We ran DFT (PBE) on In2Al5GaO12 (P1, #1) and found that its mean separation ⟨d⟩ between aluminum and its 4 closest neighbors is 1.827 Å.
We ran DFT (PBE) on GaAlB4As6 (Cm, #8) and found that its mean separation ⟨d⟩ between aluminum and its 4 closest neighbors is 2.410 Å and its mean separation ⟨d⟩ between boron and its 4 closest neighbors is 2.137 Å.
We ran r2SCAN meta-GGA on Al4P2AsSb (Pm, #6) and found that its mean separation ⟨d⟩ between aluminum and its 4 closest neighbors is 2.471 Å.
When AlGaPAs (Pm, #6) is calculated with DFT (PBEsol), the mean separation ⟨d⟩ between aluminum and its 4 closest neighbors is 2.408 Å and the mean separation ⟨d⟩ between gallium and its 4 closest neighbors is 2.408 Å.